formula  system  theory  remark  Ga 1s binding energy shift without final-state effects, relative to the Ga average in the defect-free film [eV]  initial-state Ga 1s core-level binding energy shift relative to the same atom in the defect-free structure [eV]
amorphous InGaZnO4 generated with a cooling rate of 3 K/ps  Ga atom (bonded to 4 O; 3.28 Å from the defect) at interstitial H (charge +1; as a hydroxyl; nearest metals Zn at 2.3 Å, Ga at 2.4 Å, In at 2.5 Å, In at 2.8 Å and Zn at 3.0 Å)  r²SCAN  not checked against measurements; a learned potential made the glass; includes a lasting rearrangement of the glass; without the cell's charged background, about 0.2 eV higher per unit of positive charge; with the core hole its sign may differ  0.23  0.08